Computed values

PBE0-D3(BJ)//ωB97X-D3(BJ) predicts that Pt(CH<sub>2</sub>CHCH<sub>2</sub>)<sub>2</sub> + Si<sub>2</sub>H<sub>6</sub> → PtH(CH<sub>2</sub>CHCH<sub>2</sub>) + CH<sub>2</sub>CHCH<sub>2</sub>SiH<sub>2</sub>SiH<sub>3</sub> (gas-phase ligand exchange) (remark: not checked against measurements; a lower saddle may exist) has a TS enthalpy at 298 K relative to separated reactants (singlet pathway, step 2 of 2) of 47.7 kJ mol⁻¹.